Simulation summary

Formula, Symmetry, System, Method, Mean atomic volume [Å³/atom]
V5Ge, Cmmm, -, DFT (LDA), 13
NaAgGa2S4, I-4, -, DFT-HSE06, 22
Sr2MgAl, "R3m, no. 160", -, DFT-HSE06, 40
MgZn4Se5, I-4m2, -1.5% biaxial strain in the (001) plane, vdW-DF2, 26
SrBaCu2As2, P-3m1, -, DFT-r2SCAN, 24
MoSi2-type Cr2Al, -, uniaxially strained by -1% along [100], DFT-r2SCAN, 12
NbTiCN, P2/m, -, DFT-HSE06, 10
HfCoGe, P4/nmm, -, DFT-PBEsol, 15
Y3CuIn2Al3, "P-62m, no. 189", -, PET-OMAD-S (machine-learned potential), 21
Sc2ZrN3, Immm, -, r2SCAN+rVV10, 12
Pb5SnS5Te, "P3m1, no. 156", -, TM, 27
KMg4Sb3, "P4/mmm, no. 123", -, LC-ωPBE, 30